DFT results

| compound | symmetry | case | method | mean distance to the nearest neighbour [Å] | distance between the film's outermost nuclei [Å] | shortest distance between two atoms [Å] |
|---|---|---|---|---|---|---|
| MnCu$_4$Te$_4$(001) | I$\bar{4}$2m | d$_{slab}$ = 11.8 Å | DFT-PBEsol | 2.497 | 10.91 | 2.432 |